Computed values

Task: estimate the HISS result for Pt3La (#221).
Answer: calculated band gap E_g 0.00 eV

Task: estimate the DD-PBE0 result for AlInScN3 (#156).
Answer: calculated band gap E_g 2.56 eV

Q: What does DFT-HSE06 give for Mg2Zn2SeTe3 (#160) (-2% uniaxial strain along [11-20])?
A: The calculated band gap E_g is 2.34 eV.

Q: What does r²SCANh give for Ga2CuAgO4 (#187)?
A: The calculated band gap E_g is 1.44 eV.